{"compound": "(001) slab of HfO₂ in the monoclinic P21/c phase between shorted W(110) capacitor plates", "system": "8 cation planes thick, clamped to the polar phase's lattice, twofold axis a along the polar phase's long axis, bcc W strained to fit the film, abrupt single-domain model, at the wider of its two interfaces", "method": "r2SCAN+rVV10", "remark": "not checked against measurements; the film reconstructed here", "number of contacts from film O to electrode W, normalized by interface area [per nm²]": 11.5, "minimum distance between O in the film and W in the electrode [Å]": 2.04, "avg. contact length, film O to electrode W [Å]": 2.16, "number of contacts from film Hf to electrode W, normalized by interface area [per nm²]": 30.6, "minimum distance between Hf in the film and W in the electrode [Å]": 2.80, "avg. contact length, film Hf to electrode W [Å]": 3.47}